Calculated properties

- β-Si3N4(10-10) with 4.5 NH2 and 4.5 NH per nm², etch step (*N)3SiF + HF(g) → (*N)2SiF2 + *NH (HF breaking the Si-N back bond, with a neighbouring group of the surface as the proton's relay), 1.32 nm² cell: transition-state theory on rev-vdW-DF2//r²SCAN+rVV10 (remark: r2SCAN+rVV10 missed its lab check on barriers) base-10 logarithm of the reaction rate in s⁻¹ per unoccupied site, starting from the gaseous reactant at 1 Torr and 250 °C -7.7, base-10 logarithm of the reaction rate in s⁻¹ per unoccupied site, starting from the gaseous reactant at 1 Torr and 600 °C -3.5, common logarithm of the rate coefficient in s⁻¹ for crossing the barrier from the adsorbed state at 25 °C -20.5, common logarithm of the rate coefficient in s⁻¹ for crossing the barrier from the adsorbed state at 250 °C -6.3, common logarithm of the rate coefficient in s⁻¹ for crossing the barrier from the adsorbed state at 600 °C 1.3
- otherwise clean InSb(110), reaction PH3(g) + CH3* → PH2* + CH4(g) (exchange with a surface group; the molecule's H atom bonds to the surface group's C atom, and the rest of the molecule stays on the surface) at a surface In atom, a neighbouring Sb bears H, 1.80 nm² cell: transition-state theory on HSE06-D3(BJ)//r²SCAN+rVV10 (remark: not checked against measurements) log₁₀ of the rate of crossing the barrier from the gas, per free site, in s⁻¹, at p = 1 Torr and T = 300 °C -1.5, log₁₀ of the rate of crossing the barrier from the gas, per free site, in s⁻¹, at p = 1 Torr and T = 400 °C -1.1, log₁₀ of the rate of crossing the barrier from the gas, per free site, in s⁻¹, at p = 1 Torr and T = 500 °C -0.7, log10 of the rate coefficient in s⁻¹ for crossing the barrier out of the adsorbed state at 300 °C 1.7, log10 of the rate coefficient in s⁻¹ for crossing the barrier out of the adsorbed state at 400 °C 3.1, log10 of the rate coefficient in s⁻¹ for crossing the barrier out of the adsorbed state at 500 °C 4.2
- α-cristobalite SiO2(101) with 4.9 single silanols per nm², reaction O-GaMe2* + N2O → O-GaMe(OMe)* + N2 (oxidant's insertion; following O-H* + GaMe3 → O-GaMe2* + CH4; the grafted Ga is bonded to one O and one OH of the surface), 1.63 nm² cell: transition-state theory on r²SCAN+rVV10 (remark: not checked against measurements) base-10 logarithm of the forward reaction rate (s⁻¹ per vacant site) for the gaseous reactant at 1 Torr and 100 °C -20.4, base-10 logarithm of the forward reaction rate (s⁻¹ per vacant site) for the gaseous reactant at 1 Torr and 200 °C -15.4, base-10 logarithm of the forward reaction rate (s⁻¹ per vacant site) for the gaseous reactant at 1 Torr and 300 °C -12.2, base-10 logarithm of the forward reaction rate (s⁻¹ per vacant site) for the gaseous reactant at 1 Torr and 400 °C -9.9, common logarithm of the rate coefficient in s⁻¹ for reaction from the adsorbed state at T = 100 °C -14.0, common logarithm of the rate coefficient in s⁻¹ for reaction from the adsorbed state at T = 200 °C -8.4
- hydrogen-terminated silicon (110) with one Si-H bond per top-layer atom, etch step (*Si)Si(OH)3 + H2O2(g) → *Si(OH) + Si(OH)4(g) (H2O2 breaking the last Si-Si back bond; once the site has reacted with 2 H2O), simulation cell of 1.25 nm²: transition-state theory on HSE06-D3(BJ)//r²SCAN+rVV10 with a CCSD(T) cluster correction (remark: r2SCAN+rVV10 missed its lab check on barriers; a lower path may exist) base-10 logarithm of the reaction rate in s⁻¹ per unoccupied site, starting from the gaseous reactant at 1 Torr and 25 °C -13.2, base-10 logarithm of the reaction rate in s⁻¹ per unoccupied site, starting from the gaseous reactant at 1 Torr and 250 °C -7.2, base-10 logarithm of the reaction rate in s⁻¹ per unoccupied site, starting from the gaseous reactant at 1 Torr and 600 °C -3.8, common logarithm of the rate coefficient in s⁻¹ for crossing the barrier from the adsorbed state at 25 °C -9.6, common logarithm of the rate coefficient in s⁻¹ for crossing the barrier from the adsorbed state at 250 °C -0.6, common logarithm of the rate coefficient in s⁻¹ for crossing the barrier from the adsorbed state at 600 °C 4.3
- clean monoclinic WO3(001) surface, ligand transfer O* + SO2Cl2 → O-SO2Cl* + Cl*, which hands Cl to a top W atom (originally bonded to 5 O), surface area of 1.08 nm² per cell: transition-state theory on HSE06-D3(BJ)//r²SCAN+rVV10 (remark: not checked against measurements) log10 of the rate per vacant site in s⁻¹ for barrier crossing from the gas phase, 1 Torr and 150 °C -18.6, log10 of the rate per vacant site in s⁻¹ for barrier crossing from the gas phase, 1 Torr and 250 °C -15.0, log10 of the rate per vacant site in s⁻¹ for barrier crossing from the gas phase, 1 Torr and 350 °C -12.5, log10 of the unimolecular rate constant in s⁻¹ at 150 °C, adsorbed state to transition state -15.9, log10 of the unimolecular rate constant in s⁻¹ at 250 °C, adsorbed state to transition state -10.5, log10 of the unimolecular rate constant in s⁻¹ at 350 °C, adsorbed state to transition state -6.8
- amorphous HfOF2 model, ligand transfer F* + HCl → Cl* + HF, which hands Cl to a top Hf atom (originally bonded to 6 F), surface area of 1.39 nm² per cell: transition-state theory on ωB97M-V//r²SCAN+rVV10 (remark: r2SCAN+rVV10 missed its lab check on barriers; one site of one small amorphous model; the barrier may be largely the molecule's release from another site; the products lie above the transition state) log10 of the rate per vacant site in s⁻¹ for barrier crossing from the gas phase, 1 Torr and 150 °C -0.2, log10 of the rate per vacant site in s⁻¹ for barrier crossing from the gas phase, 1 Torr and 250 °C 0.3, log10 of the rate per vacant site in s⁻¹ for barrier crossing from the gas phase, 1 Torr and 350 °C 0.7, log10 of the unimolecular rate constant in s⁻¹ at 150 °C, adsorbed state to transition state 4.5, log10 of the unimolecular rate constant in s⁻¹ at 250 °C, adsorbed state to transition state 6.1, log10 of the unimolecular rate constant in s⁻¹ at 350 °C, adsorbed state to transition state 7.1
- AlSb(110) surface without adsorbates, reaction SiH4(g) → SiH3* + H* (dissociative adsorption; SiH3 goes to the Sb atom and H to the Al atom) at two bonded surface atoms (bare Al and bare Sb), A = 1.61 nm² per surface cell: transition-state theory on HSE06-D3(BJ)//r²SCAN+rVV10 (remark: r2SCAN+rVV10 missed its lab check on barriers) log₁₀ of the rate of crossing the barrier from the gas, per free site, in s⁻¹, at p = 1 Torr and T = 400 °C -1.7, log₁₀ of the rate of crossing the barrier from the gas, per free site, in s⁻¹, at p = 1 Torr and T = 550 °C -0.8, log₁₀ of the rate of crossing the barrier from the gas, per free site, in s⁻¹, at p = 1 Torr and T = 700 °C -0.1, log10 of the rate coefficient in s⁻¹ for crossing the barrier out of the adsorbed state at 400 °C 4.0, log10 of the rate coefficient in s⁻¹ for crossing the barrier out of the adsorbed state at 550 °C 5.5, log10 of the rate coefficient in s⁻¹ for crossing the barrier out of the adsorbed state at 700 °C 6.5
- clean (10-10)-oriented AlN surface, reaction C3H8(g) → CH(CH3)2* + H* (dissociative adsorption; CH(CH3)2 goes to the Al atom and H to the N atom) at two top atoms that face each other across a trough (bare Al and bare N), in-plane supercell area of 1.23 nm²: transition-state theory on HSE06-D3(BJ)//r²SCAN+rVV10 (remark: r2SCAN+rVV10 missed its lab check on barriers) base-10 logarithm of the forward reaction rate (s⁻¹ per vacant site) for the gaseous reactant at 1 Torr and 1100 °C 2.6, base-10 logarithm of the forward reaction rate (s⁻¹ per vacant site) for the gaseous reactant at 1 Torr and 1350 °C 2.7, base-10 logarithm of the forward reaction rate (s⁻¹ per vacant site) for the gaseous reactant at 1 Torr and 1600 °C 2.7, common logarithm of the rate coefficient in s⁻¹ for reaction from the adsorbed state at T = 1100 °C 10.3, common logarithm of the rate coefficient in s⁻¹ for reaction from the adsorbed state at T = 1350 °C 10.6, common logarithm of the rate coefficient in s⁻¹ for reaction from the adsorbed state at T = 1600 °C 10.8
- hydrogen-terminated germanium (111) with one Ge-H bond per top-layer atom, etch step (*Ge)SiH3 + H2O(g) → *GeH + SiH3(OH)(g) (H2O breaking the last Si-Ge back bond), simulation cell of 1.25 nm²: transition-state theory on HSE06-D3(BJ)//r²SCAN+rVV10 with a CCSD(T) cluster correction (remark: r2SCAN+rVV10 missed its lab check on barriers) base-10 logarithm of the reaction rate in s⁻¹ per unoccupied site, starting from the gaseous reactant at 1 Torr and 25 °C -21.1, base-10 logarithm of the reaction rate in s⁻¹ per unoccupied site, starting from the gaseous reactant at 1 Torr and 250 °C -11.5, base-10 logarithm of the reaction rate in s⁻¹ per unoccupied site, starting from the gaseous reactant at 1 Torr and 600 °C -6.3
- 4H-polytype SiC(0001) carrying one H on every surface Si atom, reaction Si-H* + InMe3 → Si-InMe2* + CH4 (ligand exchange on a hydrogen-ended surface), in-plane supercell area of 0.98 nm²: transition-state theory on HSE06-D3(BJ)//r²SCAN+rVV10 with a CCSD(T) cluster correction (remark: not checked against measurements; on the hexagonally stacked one of this polytype's two terraces) base-10 logarithm of the forward reaction rate (s⁻¹ per vacant site) for the gaseous reactant at 1 Torr and 100 °C -19.6, base-10 logarithm of the forward reaction rate (s⁻¹ per vacant site) for the gaseous reactant at 1 Torr and 200 °C -15.5, base-10 logarithm of the forward reaction rate (s⁻¹ per vacant site) for the gaseous reactant at 1 Torr and 300 °C -12.8, base-10 logarithm of the forward reaction rate (s⁻¹ per vacant site) for the gaseous reactant at 1 Torr and 400 °C -10.9, common logarithm of the rate coefficient in s⁻¹ for reaction from the adsorbed state at T = 100 °C -13.7, common logarithm of the rate coefficient in s⁻¹ for reaction from the adsorbed state at T = 200 °C -8.2
- bare zinc-blende ZnS(110), etch step HCl(g) → Cl (on 1 Zn) + H (on 1 S), with the surface's Zn-S parted (HCl splitting its H-Cl bond, starting over Zn and S), 1.22 nm² cell: transition-state theory on rev-vdW-DF2//r²SCAN+rVV10 (remark: not checked against measurements; a lower path may exist) base-10 logarithm of the reaction rate in s⁻¹ per unoccupied site, starting from the gaseous reactant at 1 Torr and 25 °C 1.8, base-10 logarithm of the reaction rate in s⁻¹ per unoccupied site, starting from the gaseous reactant at 1 Torr and 250 °C 2.2, base-10 logarithm of the reaction rate in s⁻¹ per unoccupied site, starting from the gaseous reactant at 1 Torr and 600 °C 2.6, common logarithm of the rate coefficient in s⁻¹ for crossing the barrier from the adsorbed state at 25 °C 3.3, common logarithm of the rate coefficient in s⁻¹ for crossing the barrier from the adsorbed state at 250 °C 7.5, common logarithm of the rate coefficient in s⁻¹ for crossing the barrier from the adsorbed state at 600 °C 9.7
- bare In0.5Ga0.5As(110) slab, etch step *Ga + *AsH2 + HCl(g) → *Ga-Cl + AsH3(g) (HCl turning AsH2 into AsH3, with its Cl going to Ga; once the site has reacted with 2 HCl), simulation cell of 1.46 nm²: transition-state theory on rev-vdW-DF2//r²SCAN+rVV10 (remark: not checked against measurements; a barrierless path may exist; a lower path may exist; the alloy is an ordered stand-in) base-10 logarithm of the reaction rate in s⁻¹ per unoccupied site, starting from the gaseous reactant at 1 Torr and 25 °C 2.6, base-10 logarithm of the reaction rate in s⁻¹ per unoccupied site, starting from the gaseous reactant at 1 Torr and 250 °C 2.8, base-10 logarithm of the reaction rate in s⁻¹ per unoccupied site, starting from the gaseous reactant at 1 Torr and 600 °C 3.1, common logarithm of the rate coefficient in s⁻¹ for crossing the barrier from the adsorbed state at 25 °C 3.8, common logarithm of the rate coefficient in s⁻¹ for crossing the barrier from the adsorbed state at 250 °C 7.9, common logarithm of the rate coefficient in s⁻¹ for crossing the barrier from the adsorbed state at 600 °C 10.0